Computed values

Li<sub>2</sub>CrW<sub>2</sub>O<sub>8</sub> in P-1, triclinic, gap: HSE06, wavelength: 207, period: 107, width: 32, height: 161 by Meep, on r²SCAN+U with the gap of HSE06 => wire-grid polarisation extinction ratio for 207 nm light 40.4 dB, optical transmission through the wire-grid polarizer (WGP) at 207 nm 28 %